Computed values

With r2SCAN on r2SCAN+rVV10 geometries, we obtain for a surface Mo atom (bonded to H and 10 Mo, and to Si of the adsorbate; level with the adsorbate-free surface's top heavy atom; one of 2 alike) beside intact adsorbed SiH3(NEt2) on clean Mo(110) surface (coverage 0.89 per nm²) (remark: at best metastable, as a reacted form is lower) a ground-state Bader charge of Mo of 0.12 e and a Bader charge on Mo in the core-hole state, including the charge of the hole of -0.36 e.